We ran r2SCAN+SOC on RbKPb2As2 (P3m1) and found that its calculated band gap is 0.35 eV.
When PtCuGaZn (F$\bar{4}$3m, #216) is calculated with hybrid DFT (HSE06), the calculated band gap is 0.00 eV.
When NiCo$_{2}$Ge$_{2}$ (P4/mbm, #127) (at 5 GPa) is calculated with LAK, the calculated band gap is 0.00 eV.
We ran DFT (LDA) on MoPt2-type VPt$_{2}$ and found that its calculated band gap is 0.00 eV.
When LaRuSi2 (Cmcm) (on the lattice of LaFeSi2) is calculated with hybrid DFT (HSE06), the calculated band gap is 0.00 eV.
We ran DD-r2SCANH on Bi$_{2}$Ge$_{2}$O$_{7}$ (Fd$\bar{3}$m, #227) (uniaxial [001] strain of -1.2%) and found that its calculated band gap is 4.24 eV.
When Ta$_{6}$WPd (I4/mmm, #139) is calculated with HISS, the calculated band gap is 0.00 eV.
We ran DFT (PBEsol) on WMo$_{3}$VC$_{5}$ (Amm2, #38) (uniaxial [001] strain of +1%) and found that its calculated band gap is 0.00 eV.
We ran GW (G₀W₀@HSE06) on tetragonal Na5CoSeO2 (P4/mmm, tetragonal) and found that its calculated band gap is 2.00 eV.
We ran PBEsol+D3(BJ) on ordered Mg$_{0.25}$Cd$_{0.75}$Se$_{0.75}$Te$_{0.25}$ (Pmm2, #25) (+1% equibiaxial strain in (001)) and found that its calculated band gap is 0.00 eV.
When ZrRu$_{2}$Sn (Fm$\bar{3}$m, #225) is calculated with hybrid DFT (HSE06) (remark: doubtful), the calculated band gap is 0.51 eV.
We ran GW (G₀W₀@r2SCAN) on RbAgF6 (R-3) and found that its calculated band gap is 5.41 eV.
We ran hybrid DFT (HSE06) on Zn$_{2}$InAs$_{2}$ (I4/mmm, #139) and found that its calculated band gap is 0.00 eV.
When BaSiS$_{3}$ (C2/m, #12) is calculated with hybrid DFT (HSE06), the calculated band gap is 3.88 eV.
We ran hybrid DFT (HSE06) on SnGe3S2TeSe (Cm) and found that its calculated band gap is 0.31 eV.
When Ge3Si3C2 (Pmm2) (-3.6% uniaxial strain along [001]) is calculated with hybrid DFT (HSE06), the calculated band gap is 0.46 eV.
When VNi$_{2}$Al (P4/mmm, #123) (-2% equibiaxial strain in (001)) is calculated with MS-PBEl, the calculated band gap is 0.00 eV. In experiments on unstrained VNi2Al (Heusler, Fm-3m), the band gap is 0 eV (a metal, no gap).
When Ca3In3Si2TaO14 (P321) is calculated with rSCAN, the calculated band gap is 3.54 eV.
We ran hybrid DFT (HSE06) on TmCsTe$_{2}$ (R$\bar{3}$m, #166) (lattice fixed to that of TmTlTe$_{2}$) (remark: doubtful) and found that its calculated band gap is 1.54 eV.
We ran hybrid DFT (HSE06) on Ca$_{3}$Ta$_{2}$O$_{3}$Se$_{4}$ (P6$_{3}$, #173) and found that its calculated band gap is 0.00 eV.
When NiTaF$_{6}$ (C2/m, #12) (lattice fixed to that of PdTaF$_{6}$) is calculated with r2SCAN+rVV10, the calculated band gap is 0.37 eV.
We ran AM05 on YMn3Al3GaO12 (R-3, rhombohedral) (spins 120° order) and found that its calculated band gap is 2.14 eV.
We ran RS-DDH on CdHgZn2S3Se (Cm) and found that its calculated band gap is 1.87 eV.
When LaAu$_{2}$ScO$_{4}$ (C2/m, #12) is calculated with r2SCAN+rVV10, the calculated band gap is 2.63 eV.